Computed values

At the PBEsol level, AgAlSe2O8 (C2/m, monoclinic) (remark: without LO-TO splitting) shows a highest-frequency Γ mode without LO–TO splitting of 927 cm-1.

At the PET-MAD-S 1.6 (machine-learned potential) level, TiV3In2C2 (P3m1, trigonal) shows an elastic tensor component C44 of 93.92 GPa, a polycrystalline Poisson's ratio ν (Hill average) of 0.227, a longitudinal acoustic velocity (polycrystalline average) of 6.032 km s⁻¹, a transverse acoustic velocity v_T in polycrystalline form of 3.584 km s⁻¹ and a Debye temperature from elastic wave velocities of 493.6 K.